Computed values

HSE06 on r2SCAN geometries gives an O atom (bonded to 1 Ga and 2 Zn; 2.58 Å from the defect) at interstitial H (charge -1; as H on metal; nearest metals Zn at 1.6 Å, Zn at 2.0 Å, Zn at 3.2 Å, Ga at 3.2 Å and Zn at 3.5 Å) in amorphous gallium zinc oxide with an atomic Ga:Zn ratio of 1:1 (remark: such values missed their lab check; a learned potential made the glass; usually not the lowest form at this charge) an oxygen-17 quadrupolar coupling C_Q of 5.07 MHz.
DD-RSH-CAM predicts that As-site H in ordered Ga0.875Al0.125As [F-43m] (site 16e of an ordered alloy, 4 Ga neighbours, ⟨d⟩ = 2.46 Å) (remark: spin-orbit coupling matters here, and is left out) has an E(2+/0) - E_VBM of 0.59 eV, an E_CBM - E(2+/0) of 1.12 eV, an E(0/2-) - E_VBM of 1.16 eV and an E_CBM - E(0/2-) of 0.55 eV.
PBEsol on HSE06 geometries gives Zr-site La in zircon (ZrSiO4) (charge 0, spin 1/2, about C1 symmetry, nucleus: Zr with 8 O at 2.05 to 2.31 Å, 2.11 Å from the atom with the most spin) (remark: the defect's images may have set the spin's place; the isotropic part lacks core polarization) an axial hyperfine parameter b of ⁹¹Zr (defined by A∥ = a + 2b) of 0.33 MHz.
DD-PBE0 on HSE06 geometries predicts that a complex of Al-site Zn and a missing O atom in sapphire (alumina) (charge +2, spin 1/2, about C1 symmetry, nucleus: O with 3 Al at 1.84 to 2.03 Å and 1 Zn at 2.01 Å, 2.55 Å from the atom with the most spin) (remark: the sign means little, as η is near 1) has a ¹⁷O CQ of -4.75 MHz.
DFT (r2SCAN) gives a Zn atom (bonded to 4 O; 3.43 Å from the defect) at interstitial H (charge -1; as a hydroxyl; nearest metals Ga at 2.4 Å, Zn at 2.5 Å, Ga at 2.7 Å, Zn at 2.8 Å and Ga at 2.9 Å) in amorphous gallium zinc oxide with an atomic Ga:Zn ratio of 2:1 (remark: not checked against measurements; a learned potential made the glass; metals trap two of the electrons; includes a lasting rearrangement of the glass; without the cell's charged background, about 0.2 eV higher per unit of positive charge; with the core hole its sign may differ) a Zn 1s binding energy shift in the initial-state approximation, relative to the Zn mean in the pristine film of -0.56 eV and an initial-state zinc 1s core-electron binding energy minus that of the same atom without the defect of -0.22 eV.
transition-state theory with Eckart tunneling on PBE0-D3(BJ)//ωB97X-D3(BJ) predicts that the protonolysis reaction BCl2CH3(g) + HCl(g) → BCl3(g) + CH4(g) (remark: the same calculation in ωB97M-V missed its lab check on rates) has a log10 k at 100 °C (high-pressure limit, k in cm³ molecule⁻¹ s⁻¹) of -29.2, a log10 k at 200 °C (high-pressure limit, k in cm³ molecule⁻¹ s⁻¹) of -25.9, a log10 k at 300 °C (high-pressure limit, k in cm³ molecule⁻¹ s⁻¹) of -23.6 and a log10 k at 400 °C (high-pressure limit, k in cm³ molecule⁻¹ s⁻¹) of -22.0.
G0W0@ωB97X-D3(BJ)//ωB97X-D3(BJ) predicts that gaseous CHFClBr (name: bromochlorofluoromethane) has a binding energy of the occupied level numbered 7 from the HOMO, degenerate sets counted once of 17.7 eV and a binding energy of the occupied level numbered 8 from the HOMO, degenerate sets counted once of 19.1 eV.
PBEsol ΔSCF on r2SCAN+rVV10 geometries gives a C atom (in C3NiO3; bonded to O and Ni; one of 2 alike) of the adsorbed product of the step Ni(CO)4 → Ni(CO)3* + CO on hydroxylated m-HfO2(-111) slab with 2.3 singly coordinated and 2.3 bridge-bonded OH groups per nm² of surface (surface concentration Γ = 0.76 nm⁻²) (remark: not checked against measurements; the product may have lower forms; less sure, as electrons probably drifted into a level that the hole pulls down) a C 1s BE shift (ref. C bound to O and Ni in Ni(CO)4 gas) of -1.65 eV.
rev-vdW-DF2 predicts that the bond-breaking step AlH(CH3)* → AlH* + CH3* on η2-CuAl(001) (b < c < a) terminated in Al/Cu (remark: the barrier may be too low, as DFT didn't follow the whole path) has a TS Al···C distance (bond cleavage) of 3.16 angstrom, a magnitude of the imaginary frequency at the transition state in the rigid-slab approximation of 39 cm⁻¹, a net atomic Bader charges summed over the adsorbate in the transition state of -0.73 e and a ZPE correction to the forward barrier of -0.03 eV.
DD-PBE0 on HSE06 geometries gives Zn on Al's site next to Zr on Al's site in wurtzite AlN [P63mc] (charge -1, spin 1/2, about Cs symmetry, nucleus: Zr with 5 N at 1.99 to 2.70 Å, part of the defect and with the most spin) (remark: hardly checked against measurements for such a metal; the orbital term is left out, and may be large; the isotropic part lacks core polarization) an axial hyperfine parameter b of ⁹¹Zr (defined by A∥ = a + 2b) of 19.3 MHz.
DFT (r2SCAN) predicts that the P21/c monoclinic phase of HfO2 with Lu dopants at 6.25% of cation sites and charge-neutralizing O vacancies at 1.56% of sites (epitaxial constraint: polar phase (001), biaxial strain 0%, orientation of lowest energy for this phase, 1 SQS, Hf30Lu2O63) (remark: not checked against measurements) has a relative energy with respect to the ferroelectric Pca2_1 film of -46.5 meV per formula unit.
transition-state theory with Eckart tunneling on PBE0-D3(BJ)//ωB97X-D3(BJ) gives the protonolysis reaction SiH3N(CH3)2(g) + (CH3)2NNH2(g) → SiH3NHN(CH3)2(g) + HN(CH3)2(g) (remark: the same calculation in ωB97M-V missed its lab check on rates) a log10 k at 100 °C (high-pressure limit, k in cm³ molecule⁻¹ s⁻¹) of -27.2, a log10 k at 200 °C (high-pressure limit, k in cm³ molecule⁻¹ s⁻¹) of -24.9, a log10 k at 300 °C (high-pressure limit, k in cm³ molecule⁻¹ s⁻¹) of -23.4 and a log10 k at 400 °C (high-pressure limit, k in cm³ molecule⁻¹ s⁻¹) of -22.2.
r2SCAN+rVV10 predicts that Ru_3 on clean monoclinic WO3(001) (lowest-energy 2D structure, lying flat) has a shortest Ru-Ru distance in the cluster of 2.27 angstrom, a closest contact with a surface O atom of 1.97 angstrom, a cluster net charge from Bader analysis of 1.56 e, a Hirshfeld-partitioned net spin moment on the supported cluster of 5.6 Bohr magnetons and a cluster–support adhesion energy, E_adh (gas-phase cluster fixed in the adsorbed geometry as reference, positive for binding) of 5.57 eV.
LDA on r2SCAN+rVV10 geometries predicts that an orthorhombic (Pca2_1) Hf0.5Zr0.5O2(001) ferroelectric capacitor with W(110) electrodes at zero bias (8 cation planes thick, ordered alloy, bcc W strained to fit the film, abrupt single-domain model, polarization counted from cubic fluorite, with Mo in place of the metal of the electrode's first plane at its top interface, at the top electrode) (remark: the same calculation in r2SCAN+rVV10 missed its lab check; includes any change in the interface's bonding) has a Φn(P away from electrode) − Φn(P toward electrode) of 0.00 eV.
r2SCAN+rVV10 predicts that one triplet O2 molecule in Ta2O5 with an amorphous structure (static, min.-energy site, 1 cell, d(center–nearest atom) = 2.25 Å in pristine glass, min. contact d(O···O) = 2.41 Å) (remark: a learned potential made the glass; the search can miss sites where the gas takes an electron or reacts) has a highest harmonic frequency from the guest-only partial Hessian of 1640 cm⁻¹, a harmonic wavenumber ν̃ of the 2nd highest guest mode in a rigid glass matrix of 240 cm⁻¹, a 3rd highest harmonic frequency from the guest-only partial Hessian of 230 cm⁻¹, a 4th highest harmonic normal-mode frequency of the gas species with the glass network fixed of 200 cm⁻¹, a 5th highest harmonic normal-mode frequency of the gas species with the glass network fixed of 150 cm⁻¹ and a 6th highest harmonic normal-mode frequency of the gas species with the glass network fixed of 60 cm⁻¹.
HSE06 on r2SCAN geometries gives an O atom (bonded to 2 Ga and 1 Zn at 1.83 to 2.03 Å) (the higher in coupling of 2 such) in amorphous gallium zinc oxide with an atomic Ga:Zn ratio of 1:2 (melt-quench model no. 6, without defects) (remark: such values missed their lab check; a learned potential made the glass) an oxygen-17 quadrupolar coupling C_Q of 6.15 MHz.
r2SCAN+rVV10 gives the etch step (*Si)SiCl3 → *SiCl + SiCl2(g) (SiCl2 leaving; once the site has reacted with 2 Cl2) on Cl-terminated Si0.5Ge0.5(100)-(2×1) with one Cl per dimer atom (the Si whose bonds of 2.06 Å and 2.46 Å are severed, initially bonded to Cl (2.05, 2.05, 2.06 Å) and Si (2.46 Å), simulation cell of 1.22 nm²) (remark: this method missed its lab check on barriers; includes the strain of a crowded layer; one random arrangement of the alloy) an activation energy barrier of 0.82 eV and an overall activation energy (maximum energy rise from any state to any later state, desorption included) of 1.07 eV.
G0W0@ωB97X-D3(BJ)//ωB97X-D3(BJ) gives gaseous POI2 (name: diiodooxophosphorus) (remark: not checked against measurements) a binding energy of the occupied level numbered 1 from the HOMO, degenerate sets counted once of 9.2 eV, a binding energy of the occupied level numbered 2 from the HOMO, degenerate sets counted once of 10.1 eV, a binding energy of the occupied level numbered 3 from the HOMO, degenerate sets counted once of 10.3 eV, a binding energy of the occupied level numbered 4 from the HOMO, degenerate sets counted once of 10.5 eV, a binding energy of the occupied level numbered 5 from the HOMO, degenerate sets counted once of 10.7 eV and a binding energy of the occupied level numbered 6 from the HOMO, degenerate sets counted once of 10.9 eV.
optB88-vdW//rev-vdW-DF2 gives the reaction Co(tmeda)Cl* → CoCl* + tmeda* on Co/Si-terminated CoSi(100) (tmeda: tetramethylethylenediamine) (remark: the same calculation in rev-vdW-DF2 missed its lab check) an energy barrier for the surface reaction from the adsorbed initial state of 0.61 eV.
PBE0-D3(BJ) on r2SCAN+rVV10 geometries gives the reaction Si-N + HCl → Si-Cl + H-N of one molecule with one Si-N bond in amorphous Si4O5N2 (at one 1.75 Å bond picked for a low transition state, with the attacked Si bonded to 2 O and 2 N, and the leaving N to 3 Si at angles of 115° and 129° to the bond) (remark: the same calculation in r2SCAN+rVV10 missed its lab check on reaction energies; a learned potential made the glass; the attacked bond doesn't fully break) a net reaction energy E_rxn (reference: molecule in vacuum and empty glass matrix, negative values favorable) of -0.26 eV.
r2SCAN on r2SCAN+rVV10 geometries predicts that a surface O atom (bonded to Ga, and to Hf of the adsorbate; 1.1 Å above the adsorbate-free surface's top heavy atom) beside reacted HfCl4 (split into Cl3Hf (on Ga and O) and Cl (on Ga)) on bare β-Ga2O3 (010) surface (surface concentration Γ = 0.73 nm⁻²) (remark: the surface is metastable, as it has a lower form; other products may be lower) has a Bader charge on O in the ground state of -1.17 e and a Bader charge of O with the core hole (hole charge included) of -0.71 e.
HISS predicts that Si-site Co in 3C-silicon carbide [F-43m] (M_tot = 4 μ_B at q = -1, M_tot = 3 μ_B at q = -2) (remark: the spin is unsure; such values missed their lab check) has a relaxation energy in charge state -1, from the equilibrium geometry of charge state -2 of 0.29 eV, a dimensionless Huang–Rhys coupling constant S for the defect relaxing in charge state -1 from its charge -2 geometry of 3.2, an effective phonon energy ħΩ in charge state -1, along the -1/-2 configuration coordinate of 84 meV, a relaxation energy in charge state -2, from the equilibrium geometry of charge state -1 of 0.29 eV, a dimensionless Huang–Rhys coupling constant S for the defect relaxing in charge state -2 from its charge -1 geometry of 3.2 and an effective phonon energy ħΩ in charge state -2, along the -1/-2 configuration coordinate of 84 meV.
LAK with a full core hole on r2SCAN geometries predicts that an O atom (neighbours In at 2.08 Å (which has 6 O), In at 2.09 Å (5 O), In at 2.12 Å (6 O), In at 2.53 Å (7 O)) in amorphous In-Zn oxide (In:Zn = 5:1) (defect-free, quenched sample 6, 1 eV broadening, energy scale calibrated to ZnO's measured peak) (remark: such values missed their lab check; a learned potential made the glass) has an oxygen K-edge XAS onset (0.25 Mb cross-section threshold) of 531.37 eV, an O K-edge absorption centroid position in the 528–548 eV window of 538.46 eV, an O K-edge XAS peak position (1st of 2 peaks) of 533.6 eV and an O K-edge photoabsorption peak location (no. 2 of 2) of 538.1 eV.
LC-ωPBE-D3(BJ)/SMD//B3LYP-D4 gives the aqueous cleavage of the Si-Sb bond of SiH2(OH)-SbH2 (a cluster model of antimony-doped silicon) by water (helped by H3PO4) (1 M etchant, +3 explicit H2O, direct reaction, no adduct formed) (remark: this method missed its lab check; the change with temperature is unreliable) a lg(k/s⁻¹) per bond from Eyring theory at 80 °C and c(etchant) = 1 mol/L of -0.3 and a lg(k/s⁻¹) per bond from Eyring theory at 160 °C and c(etchant) = 1 mol/L of 0.2.
ωB97M-V/SMD//B3LYP-D4 predicts that the intermediate in the aqueous cleavage of the Zn-O bond of Zn(OH)(H2O)2-OZn(OH)(H2O)2 (a cluster model of an oxide of In, Ga, Zn or Sn, such as IGZO or ITO) by H2O2 (keeping its O-O bond) (3 further explicit waters, etchant at 1 mol/L, a path on which the metal first binds the new group; at this point: with the bond whole and a new group other than water on the metal) has a Zn-O WBO (bond to leaving group) of 0.17.
one-shot HSE06 on r2SCAN+rVV10 orbitals and geometries gives a free-standing (110) film of 6 cation layers cut from rutile (P42/mnm) TiO2 (2×1 cell, bare, doped with 1 Ta for Ti and 1 N for O per 38 Å² cell, dopants in the second cation layer) (remark: not checked against measurements) a solution energy (taking up monoclinic TaON and giving off rutile TiO2) of 0.517 eV per Ta.
r2SCAN ΔSCF on r2SCAN+rVV10 geometries gives an N atom (in C8H25HfN4; bonded to 2 C and Hf; one of 2 alike) of reacted Hf(NMe2)4 (turned into C8H25HfN4 (with H from the slab, on In and O)) on hydroxylated bixbyite In2O3(111) substrate with 3.4 × 10¹⁴ bridging OH groups/cm² (surface concentration Γ = 0.56 nm⁻²) (remark: its lab check passed, but had no case like this; other products may be lower) a N 1s BE (vs. E_vac of the adsorbate-free surface, one-point calibration to experiment) of 401.68 eV.
DD-PBE0 on HSE06 geometries gives a complex of P-site O and In-site Si in zincblende indium phosphide [F-43m] (charge +1, spin 1/2, about Cs symmetry, nucleus: In with 4 P at 2.55 to 2.58 Å, 4.17 Å from the atom with the most spin, mean of 2 alike) (remark: this charge is never the stable one; the isotropic part lacks core polarization) an indium-115 isotropic HFC constant of 53.2 MHz and an anisotropic ¹¹⁵In hyperfine interaction constant b (A∥ = a + 2b) of 3.48 MHz.
r2SCAN+rVV10 gives Hf0.5Zr0.5O2 (polar orthorhombic, No. 29) doped with Y and P on 6.25% and 6.25% of the cation sites respectively (fully relaxed, single Hf14Zr14Y2P2O64 SQS) (remark: not checked against measurements) a unit-cell dimension a of 5.290 angstrom, a cell parameter b of 5.050 angstrom and a unit-cell dimension along the c axis of 5.090 angstrom.
hybrid DFT (HSE06) gives polar orthorhombic (Pca21) ZrO2 with La on 3.12% of the cation sites and H on 1.56% of the anion sites (stress-free, one quasi-random Zr31LaO63H cell) (remark: not checked against measurements) a calculated energy gap (counting any defect levels) of 5.5 eV.
DFT (r2SCAN) predicts that an O atom (bonded to 4 In at 2.11 to 2.32 Å) in amorphous oxide with a metal composition of In:Ga:Zn = 2:3:1 (melt-quench model no. 5, without defects) (remark: such values missed their lab check; a learned potential made the glass) has an oxygen-17 quadrupolar coupling C_Q of 4.42 MHz and an EFG tensor asymmetry of 0.29.
DFT (r2SCAN) predicts that Ca diffusion via vacancies in hafnium nitride [Fm-3m] (replacing hafnium, with a hafnium-site vacancy as its partner) (remark: this method missed its lab check) has a Q at fixed vacancy concentration of 4.73 eV.